{"formula": "AuCa₄N₂", "sg": "Cmcm", "xc": "DFT (r2SCAN)", "absorption of a small sphere in water (400 to 700 nm) [μm²/μm³]": 18, "absorption of a small sphere in water (700 to 1350 nm) [μm²/μm³]": 10}